Relaxed structures from a DFT study of Ti on In's site at the P core of the 90° Shockley partial in InP (F-43m)

They can include metastable forms and reference structures, such as a clean host or a free molecule. Learned potentials proposed many of the starting structures, and made any amorphous part.

The defect in the dipole's cell (In287P288Ti, net moment 1 μB), relaxed in r2SCAN:
576
Lattice="20.4103 -20.5032 0.021 22.9027 20.5032 -0.0398 0 0 16.707" pbc="T T T"
P 11.419 -10.67 0.02
P 28.304 -7.27 0.002
In 8.953 -6.368 0.014
In 30.702 -6.437 0.024
P 30.783 -3.872 0.021
P 8.852 -3.813 0.013
In 3.961 -2.981 0.004
In 18.936 -2.988 -0.004
In 1.106 0.424 -0.001
In 8.184 0.404 0.032
P 36.877 2.937 -0.008
P 22.073 2.989 -0.011
In 17.376 3.899 -0.006
In 24.489 3.864 -0.012
P 17.441 6.443 0.002
P 24.6 6.42 -0.006
P 31.885 6.355 0.037
In 19.832 7.28 -0.006
In 27.02 7.267 0.001
In 34.308 7.25 -0.008
P 12.644 9.792 -0.018
P 19.841 9.831 0.002
P 27.054 9.827 -0.007
In 15.035 10.633 0.023
In 22.236 10.692 -0.011
In 29.474 10.683 0.006
P 22.181 13.25 -0.018
P 29.442 13.245 -0.017
In 17.384 14.026 -0.011
In 24.586 14.104 -0.023
P 3.53 -0.443 0.063
In 31.863 3.775 0.114
P 14.994 13.187 0.071
In 14.545 0.591 0.194
In 33.179 -3.089 0.297
P 33.927 -0.616 0.882
In 12.055 0.593 1.46
P 35.996 -0.63 1.734
P 12.757 -3.72 1.926
In 12.676 -6.298 2.028
P 30.044 -0.497 2.009
In 25.383 0.443 1.995
In 40.845 0.446 2.035
P 11.425 3.037 2.01
In 6.754 3.892 2.029
In 13.786 3.94 2.045
In 9.064 7.276 2.028
P 20.825 16.641 2.049
In 23.216 17.508 2.044
P 22.837 20.055 2.043
P 17.622 -17.509 2.086
In 20.034 -16.65 2.092
P 19.912 -14.097 2.09
P 27.081 -14.064 2.064
In 15.031 -13.267 2.096
In 22.319 -13.244 2.089
P 15.039 -10.688 2.091
P 22.286 -10.687 2.086
P 29.447 -10.684 2.076
In 31.857 -9.905 2.087
In 10.217 -9.764 2.114
In 17.467 -9.825 2.093
In 24.685 -9.824 2.087
P 31.843 -7.366 2.093
P 17.522 -7.259 2.097
P 24.722 -7.269 2.085
P 10.234 -7.178 2.101
In 19.949 -6.406 2.09
In 27.121 -6.425 2.085
P 27.229 -3.867 2.076
P 5.22 -3.818 2.104
P 20.112 -3.845 2.092
In 36.512 -3.14 2.099
In 22.54 -2.971 2.072
In 29.621 -3.038 2.1
In 7.645 -2.916 2.139
In 15.285 -2.93 2.057
P 15.907 -0.442 2.115
P 22.945 -0.429 2.059
In 4.782 0.427 2.129
In 18.28 0.424 2.106
P 4.39 2.974 2.068
P 18.507 2.981 2.082
P 25.709 2.991 2.064
In 35.543 3.72 2.079
In 28.161 3.828 2.077
In 20.899 3.852 2.083
P 35.508 6.317 2.068
P 21.005 6.41 2.085
P 28.244 6.394 2.083
P 13.839 6.475 2.079
In 30.679 7.237 2.131
In 16.242 7.265 2.089
In 23.405 7.279 2.084
P 16.24 9.813 2.107
P 23.436 9.839 2.081
P 30.708 9.819 2.095
In 18.632 10.661 2.089
In 25.847 10.698 2.081
P 18.579 13.215 2.087
P 25.811 13.259 2.07
In 20.966 14.085 2.071
In 28.229 14.125 2.075
In 34.222 -6.543 2.217
P 7.235 -0.378 2.25
P 33.033 2.879 2.25
P 34.168 -4.005 2.414
In 32.351 0.41 2.641
P 12.319 -0.42 3.852
In 28.831 0.427 4.044
In 37.081 0.424 3.986
P 13.865 -7.184 4.149
In 11.647 -2.886 4.086
P 26.446 -0.44 4.133
P 39.561 -0.44 4.052
In 1.132 0.43 4.148
P 14.922 2.972 4.118
P 36.848 2.967 4.147
P 7.874 3.102 4.14
In 39.288 3.836 4.128
In 10.265 3.935 4.109
P 10.255 6.477 4.118
P 24.428 16.647 4.139
In 19.634 17.523 4.131
P 21.226 -17.522 4.179
In 23.627 -16.664 4.181
P 16.276 -14.107 4.178
P 23.506 -14.109 4.177
In 25.901 -13.255 4.171
In 18.698 -13.249 4.177
P 11.423 -10.681 4.194
P 18.678 -10.689 4.176
P 25.853 -10.702 4.173
In 28.25 -9.876 4.168
In 13.837 -9.768 4.171
In 21.092 -9.833 4.175
P 21.143 -7.275 4.173
P 28.249 -7.334 4.174
In 30.66 -6.597 4.187
In 16.316 -6.366 4.181
In 23.547 -6.405 4.171
In 9.032 -6.238 4.192
P 30.641 -4.072 4.171
P 37.7 -3.906 4.201
P 16.44 -3.803 4.188
P 23.692 -3.849 4.166
P 9.066 -3.632 4.197
In 3.933 -2.993 4.182
In 18.91 -2.968 4.176
In 26.095 -2.986 4.163
P 3.535 -0.45 4.172
P 19.363 -0.435 4.234
In 14.716 0.399 4.192
In 21.792 0.434 4.178
P 29.357 2.947 4.186
P 22.088 2.986 4.165
In 17.31 3.831 4.161
In 24.504 3.856 4.156
P 31.881 6.348 4.243
P 17.405 6.391 4.177
P 24.617 6.419 4.165
In 19.801 7.249 4.171
In 34.311 7.235 4.163
In 12.652 7.284 4.167
In 27.035 7.282 4.167
P 12.639 9.824 4.174
P 19.825 9.806 4.174
P 27.081 9.851 4.164
In 15.048 10.61 4.208
In 22.22 10.676 4.169
In 29.504 10.73 4.175
P 22.17 13.234 4.16
P 29.511 13.312 4.157
In 17.391 14.041 4.185
In 24.573 14.092 4.155
In 31.85 3.769 4.334
P 15.024 13.149 4.258
In 8.359 0.583 4.38
In 32.926 -3.128 4.494
P 32.254 -0.638 5.123
In 10.845 0.585 5.65
P 30.179 -0.632 5.953
P 36.122 -0.507 6.131
In 40.816 0.43 6.143
In 29.589 -3.126 6.247
In 25.361 0.459 6.25
P 11.43 3.035 6.174
In 20.889 3.839 6.249
In 13.82 3.854 6.221
In 28.13 3.856 6.247
P 13.834 6.412 6.238
In 9.065 7.272 6.219
P 25.801 13.242 6.241
In 20.968 14.092 6.246
In 28.217 14.103 6.238
P 20.823 16.651 6.228
In 23.214 17.52 6.227
P 22.846 20.07 6.191
P 17.598 -17.521 6.26
In 20.018 -16.664 6.265
P 19.902 -14.107 6.268
P 27.081 -14.069 6.273
In 22.311 -13.254 6.267
In 15.073 -13.224 6.267
P 15.055 -10.658 6.255
P 22.278 -10.695 6.266
P 29.448 -10.684 6.259
In 31.852 -9.882 6.288
In 10.22 -9.768 6.281
In 17.482 -9.816 6.263
In 24.677 -9.832 6.258
P 17.534 -7.257 6.255
P 24.709 -7.278 6.262
P 31.842 -7.341 6.299
P 10.234 -7.182 6.277
In 27.11 -6.452 6.264
In 19.958 -6.406 6.261
In 12.675 -6.301 6.262
P 20.114 -3.85 6.256
P 27.197 -3.898 6.263
P 5.199 -3.847 6.26
P 12.746 -3.717 6.267
In 36.503 -3.055 6.275
In 22.538 -2.978 6.26
In 7.612 -2.923 6.262
In 15.254 -2.914 6.298
P 6.99 -0.436 6.313
P 22.957 -0.439 6.264
In 4.622 0.421 6.295
In 18.121 0.43 6.307
P 4.38 2.979 6.256
P 18.483 2.977 6.253
P 25.691 3.004 6.256
In 35.637 3.84 6.279
In 6.755 3.883 6.255
P 20.999 6.4 6.257
P 28.234 6.415 6.263
P 35.558 6.401 6.254
In 16.228 7.243 6.269
In 23.402 7.266 6.251
In 30.667 7.26 6.31
P 16.238 9.793 6.296
P 23.432 9.826 6.254
P 30.704 9.835 6.271
In 18.631 10.645 6.264
In 25.844 10.682 6.251
P 18.59 13.198 6.263
In 34.235 -6.539 6.363
P 15.661 -0.377 6.415
P 33.219 2.935 6.433
P 34.189 -3.996 6.489
In 33.844 0.458 6.816
P 10.574 -0.438 8.027
In 29.131 0.438 8.196
In 37.358 0.397 8.165
In 25.894 -13.204 8.345
P 25.873 -10.654 8.348
In 28.277 -9.822 8.344
P 13.897 -7.232 8.326
In 16.338 -6.397 8.349
P 16.49 -3.844 8.344
In 26.118 -2.961 8.35
In 11.272 -2.906 8.258
P 19.366 -0.453 8.344
P 39.744 -0.458 8.277
P 26.648 -0.432 8.264
In 21.769 0.44 8.331
P 36.876 2.93 8.347
P 7.932 2.979 8.321
P 22.072 2.989 8.342
P 29.392 2.978 8.314
P 15.001 3.104 8.334
In 39.29 3.849 8.323
In 10.292 3.891 8.274
In 17.376 3.898 8.347
In 24.488 3.865 8.341
P 10.253 6.439 8.3
P 24.599 6.42 8.347
In 12.654 7.247 8.325
In 34.307 7.248 8.347
In 19.831 7.28 8.348
P 12.645 9.79 8.34
P 27.054 9.827 8.346
In 22.236 10.692 8.342
P 22.181 13.25 8.336
P 29.441 13.245 8.337
In 17.388 14.021 8.348
In 24.586 14.104 8.33
P 24.45 16.66 8.313
In 19.624 17.489 8.326
P 21.216 -17.524 8.355
In 23.615 -16.661 8.359
P 16.28 -14.095 8.36
P 23.51 -14.101 8.355
In 18.702 -13.24 8.359
P 11.419 -10.672 8.375
P 18.677 -10.679 8.356
In 13.845 -9.802 8.351
In 21.093 -9.825 8.355
P 21.142 -7.264 8.355
P 28.305 -7.267 8.353
In 8.953 -6.368 8.367
In 23.551 -6.4 8.354
In 30.703 -6.431 8.375
P 30.786 -3.865 8.373
P 37.673 -3.935 8.362
P 8.852 -3.813 8.366
P 23.709 -3.838 8.353
In 3.961 -2.981 8.357
In 18.936 -2.987 8.35
P 3.53 -0.443 8.418
In 1.106 0.424 8.353
In 8.184 0.403 8.386
P 31.887 6.348 8.396
P 17.44 6.442 8.356
In 27.02 7.266 8.354
P 19.84 9.831 8.355
In 15.039 10.623 8.385
In 29.474 10.683 8.359
P 15.003 13.173 8.44
In 14.545 0.591 8.547
In 31.871 3.764 8.475
In 33.194 -3.103 8.654
P 33.935 -0.628 9.243
In 12.055 0.593 9.814
P 36.004 -0.64 10.09
P 12.756 -3.72 10.28
In 25.392 0.444 10.349
P 17.623 -17.509 10.44
In 20.035 -16.65 10.446
P 19.914 -14.096 10.444
P 27.083 -14.061 10.418
In 15.03 -13.27 10.45
In 22.321 -13.242 10.443
P 15.038 -10.69 10.445
P 22.29 -10.685 10.44
P 29.45 -10.679 10.428
In 31.859 -9.896 10.442
In 17.466 -9.826 10.447
In 24.689 -9.821 10.441
P 31.844 -7.356 10.446
P 24.728 -7.265 10.439
In 19.948 -6.406 10.445
In 27.126 -6.42 10.437
In 12.675 -6.298 10.381
P 27.251 -3.862 10.437
In 22.534 -2.969 10.436
In 15.284 -2.93 10.41
P 30.049 -0.488 10.366
P 22.952 -0.428 10.412
In 40.846 0.446 10.39
P 4.391 2.975 10.422
P 11.425 3.037 10.364
P 18.507 2.981 10.435
P 25.71 2.992 10.417
In 35.541 3.712 10.434
In 28.163 3.825 10.429
In 6.755 3.895 10.383
In 13.786 3.94 10.399
In 20.899 3.853 10.436
P 35.507 6.311 10.421
P 21.005 6.41 10.438
P 28.244 6.392 10.435
P 13.839 6.474 10.434
In 9.065 7.281 10.381
In 16.244 7.261 10.445
In 23.405 7.279 10.437
P 23.436 9.839 10.434
P 30.708 9.819 10.448
In 18.634 10.659 10.445
In 25.847 10.698 10.434
P 18.583 13.212 10.446
P 25.811 13.259 10.423
In 20.969 14.083 10.428
In 28.229 14.126 10.428
P 20.831 16.639 10.411
In 23.219 17.509 10.401
P 22.838 20.055 10.398
In 10.217 -9.764 10.468
P 17.521 -7.259 10.451
P 10.233 -7.178 10.454
P 5.221 -3.818 10.457
P 20.108 -3.845 10.45
In 36.48 -3.155 10.467
In 29.646 -3.028 10.468
In 7.646 -2.916 10.492
P 15.907 -0.442 10.469
In 4.782 0.429 10.482
In 18.279 0.424 10.46
In 30.678 7.237 10.484
P 16.243 9.807 10.468
In 34.222 -6.532 10.569
P 7.236 -0.378 10.604
P 33.037 2.848 10.613
P 34.107 -3.992 10.835
In 32.371 0.364 11.026
P 12.319 -0.42 12.206
In 37.082 0.422 12.338
In 11.647 -2.886 12.439
P 39.561 -0.44 12.406
In 28.836 0.43 12.407
P 21.229 -17.519 12.532
In 23.63 -16.659 12.535
P 16.277 -14.107 12.532
P 23.511 -14.104 12.531
In 18.698 -13.249 12.531
In 25.906 -13.246 12.524
P 11.423 -10.682 12.547
P 18.679 -10.689 12.529
P 25.866 -10.691 12.526
In 28.263 -9.857 12.52
In 13.836 -9.769 12.524
In 21.094 -9.832 12.528
P 21.146 -7.273 12.527
P 28.27 -7.31 12.525
P 13.864 -7.185 12.503
In 30.674 -6.539 12.533
In 16.315 -6.366 12.535
In 23.551 -6.403 12.525
In 9.032 -6.237 12.545
P 30.824 -4.004 12.498
P 16.437 -3.803 12.542
P 23.702 -3.847 12.522
In 3.936 -2.992 12.536
In 18.905 -2.967 12.531
In 26.109 -2.988 12.521
P 3.536 -0.449 12.526
P 26.451 -0.44 12.488
In 1.133 0.432 12.502
In 14.716 0.398 12.545
In 21.793 0.436 12.53
P 14.923 2.971 12.472
P 22.088 2.987 12.518
P 29.356 2.95 12.541
P 36.85 2.965 12.502
P 7.875 3.103 12.493
In 17.311 3.829 12.515
In 39.289 3.836 12.482
In 10.265 3.937 12.463
In 24.505 3.857 12.509
P 17.407 6.389 12.533
P 24.617 6.419 12.518
P 10.256 6.48 12.471
In 19.802 7.247 12.525
In 34.31 7.234 12.516
In 12.652 7.287 12.521
In 27.035 7.281 12.519
P 12.639 9.827 12.527
P 19.827 9.804 12.529
P 27.081 9.85 12.517
In 22.222 10.675 12.523
In 29.504 10.731 12.527
P 22.173 13.233 12.515
P 29.51 13.313 12.51
In 17.391 14.038 12.541
In 24.575 14.092 12.509
P 24.433 16.647 12.493
In 19.626 17.523 12.484
P 37.69 -3.909 12.559
P 9.067 -3.632 12.55
P 19.364 -0.435 12.587
P 31.881 6.345 12.594
In 15.047 10.614 12.563
P 15.022 13.155 12.612
In 8.359 0.585 12.733
In 31.85 3.765 12.682
Ti 32.999 -3.056 12.851
P 32.241 -0.731 13.487
In 10.845 0.586 14.004
P 30.16 -0.617 14.339
P 36.124 -0.498 14.488
In 40.815 0.431 14.498
P 11.43 3.036 14.527
P 22.846 20.071 14.544
P 17.6 -17.52 14.613
In 20.019 -16.663 14.618
P 19.903 -14.105 14.621
P 27.082 -14.067 14.626
In 22.313 -13.252 14.62
In 15.071 -13.225 14.62
P 15.054 -10.659 14.608
P 22.281 -10.693 14.619
P 29.449 -10.68 14.612
In 31.85 -9.875 14.639
In 10.219 -9.768 14.633
In 17.482 -9.816 14.615
In 24.681 -9.83 14.611
P 17.534 -7.257 14.608
P 24.716 -7.276 14.614
P 31.833 -7.333 14.645
P 10.233 -7.181 14.63
In 27.118 -6.452 14.617
In 19.958 -6.405 14.613
In 12.674 -6.301 14.615
P 27.249 -3.901 14.6
P 5.2 -3.847 14.614
P 20.113 -3.85 14.607
P 12.744 -3.717 14.621
In 29.651 -3.118 14.574
In 22.537 -2.978 14.61
In 36.47 -3.049 14.618
In 7.613 -2.923 14.616
P 22.955 -0.439 14.615
In 4.622 0.422 14.649
In 25.359 0.46 14.601
P 4.381 2.981 14.609
P 18.484 2.976 14.608
P 25.691 3.004 14.609
In 20.89 3.838 14.602
In 35.634 3.837 14.63
In 6.756 3.885 14.609
In 13.82 3.855 14.575
In 28.129 3.858 14.603
P 13.834 6.413 14.59
P 21 6.399 14.611
P 28.233 6.417 14.616
P 35.556 6.398 14.606
In 16.228 7.244 14.622
In 9.065 7.275 14.572
In 23.403 7.266 14.605
P 16.239 9.795 14.648
P 23.434 9.826 14.608
P 30.704 9.837 14.622
In 18.633 10.644 14.617
In 25.845 10.682 14.605
P 18.591 13.196 14.617
P 25.802 13.241 14.595
In 20.97 14.092 14.599
In 28.218 14.103 14.592
P 20.825 16.651 14.574
In 23.216 17.521 14.578
In 34.218 -6.521 14.703
In 15.252 -2.914 14.652
P 6.991 -0.435 14.667
In 18.121 0.43 14.66
In 30.666 7.263 14.659
P 34.118 -3.957 14.788
P 15.661 -0.377 14.769
P 33.212 2.932 14.781
In 33.829 0.452 15.136
P 10.574 -0.438 16.38
In 37.356 0.407 16.522
In 11.272 -2.905 16.612
P 39.74 -0.455 16.631
P 26.634 -0.432 16.62
In 29.112 0.44 16.552
In 10.292 3.892 16.626
P 21.216 -17.524 16.708
In 23.614 -16.661 16.713
P 16.281 -14.092 16.713
P 23.51 -14.102 16.709
In 18.702 -13.239 16.712
In 25.894 -13.205 16.699
P 18.678 -10.678 16.709
P 25.873 -10.655 16.702
In 13.845 -9.801 16.704
In 21.094 -9.824 16.707
In 28.277 -9.824 16.699
P 21.143 -7.263 16.707
P 13.897 -7.232 16.68
In 16.338 -6.397 16.702
In 23.553 -6.4 16.704
P 37.67 -3.929 16.691
P 16.49 -3.844 16.697
P 23.719 -3.839 16.694
In 26.133 -2.966 16.679
P 19.365 -0.453 16.697
In 21.768 0.44 16.683
P 7.932 2.98 16.674
P 29.387 2.98 16.672
P 15.001 3.105 16.687
In 39.292 3.853 16.675
P 10.253 6.44 16.652
In 12.654 7.248 16.677
P 24.45 16.66 16.665
In 19.622 17.492 16.665
